Simulation summary

formula  system  theory  remark  NQCC C_Q for ¹⁷O [MHz]
a-InGaZnO4 (low density, 5.53 g/cc)  O atom (bonded to 1 Ga and 2 Zn; 3.45 Å from the defect) at an O vacancy holding one H (charge +1; as H on metal; the missing O was bonded to 1 Ga and 2 Zn; nearest metals Ga at 1.7 Å, Zn at 2.0 Å, Ga at 3.0 Å, Zn at 3.1 Å and Ga at 3.7 Å)  HSE06 on r2SCAN geometries  such values missed their lab check; a learned potential made the glass  -5.74